Computed values

crystal & space group & measured & theory & result \\
\hline
BaMg2P2 & P-3m1 & - & DFT-PBE & density 3.26 g/cm³; energy above competing phases -163 meV/atom; cohesive energy 3.34 eV/atom \\
potassium chromium telluride (K₃CrTe₃) & P6₃/mcm, #193 & - & DFT-r2SCAN & density 3.35 g/cm³; energy above competing phases 112 meV/atom; cohesive energy 2.72 eV/atom \\
Cs₃BaCa₂Bi₃ intermetallic & Pmmn, #59 & - & r²SCAN+rVV10 & volume 47.6 Å³ per atom \\
RhAsSe & Pca21 & - & DFT-r2SCAN & energy of formation -0.67 eV per atom \\
Cu3Fe4ScO12 & Im-3 & - & r²SCAN+U & largest atomic moment 3.89 μB; magnetisation 0.00 T; lead of parallel spins over the best other order -199.6 meV per magnetic atom \\
cesium nickel phosphide (Cs₂NiP₂) & Cmcm, #63 & - & DFT-r2SCAN & calculated band gap 0.72 eV \\
rocksalt RbF & - & density = 3.843 g/cm³ (rock salt, polycrystal), cohesive energy = 171.5 kcal/mol & DFT-r2SCAN & density 3.88 g/cm³; energy above competing phases -527 meV/atom; cohesive energy 3.68 eV/atom \\
Fe₂TeO₅ & P2₁, #4 & - & r²SCAN+rVV10 & largest atomic moment 3.70 μB; magnetisation 0.00 T; lead of parallel spins over the best other order -239 meV per magnetic atom \\
gadolinium thallium boride (Gd₃TlB₄) & P6̄m2, #187 & - & DFT-r2SCAN & bulk modulus 102 GPa \\
Cu₆B₂₄S₁₃ & F23, #196 & - & r²SCANh & energy of formation -0.41 eV per atom \\
AgBaO₂Br & Cmcm, #63 & - & r²SCANh & calculated least direct gap 2.65 eV; density 5.14 g/cm³; energy above competing phases 9 meV/atom \\
silver phosphide (AgP₂) & P2₁/c, #14 & - & DFT-r2SCAN & net moment 0.00 μB per atom \\
tungsten zinc boride (W₄ZnB₄) & Immm, #71 & - & DFT-PBE & net moment 0.00 μB per atom \\
CsAg3Se2 & P-3m1 & - & DFT-HSE06 & net moment 0.00 μB per atom \\
GaPb₂Br₆Cl & P1, #1 & - & r²SCAN+rVV10 & calculated least direct gap 3.47 eV \\
cesium iron chromium sulfide (Cs₂FeCrS₄) & C2, #5 & - & r²SCAN+rVV10 & density 3.60 g/cm³; energy above competing phases 13 meV/atom; cohesive energy 3.98 eV/atom \\